Calculations on Na6Sn2Zn (C2/m, No. 12) (+2.4% biaxial strain in the (010) plane) with DFT-PBE yield an electronic DOS in a window of about ±0.2 eV centered on the Fermi energy of 0.141 states/eV per atom. Calculations on TaTe4W (P-6m2, No. 187) with DFT (r2SCAN) yield an electronic DOS in a window of about ±0.2 eV centered on the Fermi energy of 0.476 states/eV per atom. Calculations on rhombohedral Cr2Se3 (R-3) with DFT (r2SCAN) (remark: doubtful) yield an electronic DOS in a window of about ±0.2 eV centered on the Fermi energy of 0.068 states/eV per atom and a spin polarization near EF of 95.11 %. Calculations on hcp metallic silver (+1.2% biaxial strain in the (10-10) plane) with WC yield an electronic DOS in a window of about ±0.2 eV centered on the Fermi energy of 0.289 states/eV per atom and an average band velocity magnitude at EF of 13.05 10⁵ m/s. With DFT (r2SCAN), we obtain for CaCu5-type LaNi5 (P6/mmm) (+1% biaxial strain in the (0001) plane) an electronic DOS in a window of about ±0.2 eV centered on the Fermi energy of 0.699 states/eV per atom, a spin polarization near EF of -55.75 % and a maximum local spin moment of 0.431 μ_B. Calculations on HfNbO6Pb2 (I4/m, No. 87) with DFT-PBE yield an electronic DOS in a window of about ±0.2 eV centered on the Fermi energy of 0.413 states/eV per atom. With AM05, we obtain for Si4TaW (Cmmm, No. 65) (-1.5% uniaxial strain along [001]) an electronic DOS in a window of about ±0.2 eV centered on the Fermi energy of 0.239 states/eV per atom. With rev-vdW-DF2, we obtain for NiPd3Te4 (R3m, No. 160) an electronic DOS in a window of about ±0.2 eV centered on the Fermi energy of 0.538 states/eV per atom. With DFT-PBE, we obtain for B1 neodymium monosulfide (+1% biaxial strain in the (001) plane) an electronic DOS in a window of about ±0.2 eV centered on the Fermi energy of 1.733 states/eV per atom, an average band velocity magnitude at EF of 1.389 10⁵ m/s, a spin polarization near EF of 83.65 %, a maximum local spin moment of 3.223 μ_B, an elastic strain energy of 1.684 meV per atom and a mean in-plane normal stress in the tension-positive convention of 1.199 GPa. With revPBE, we obtain for CoO2Pt (R-3m, No. 166) (remark: doubtful) an electronic DOS in a window of about ±0.2 eV centered on the Fermi energy of 0.182 states/eV per atom. With SCAN, we obtain for AgTe (P63mc, No. 186) an electronic DOS in a window of about ±0.2 eV centered on the Fermi energy of 0.744 states/eV per atom and an average band velocity magnitude at EF of 4.999 10⁵ m/s. Calculations on Al2C3Ta5 (R-3m, No. 166) (at 4 GPa) with AM05 yield an electronic DOS in a window of about ±0.2 eV centered on the Fermi energy of 0.188 states/eV per atom.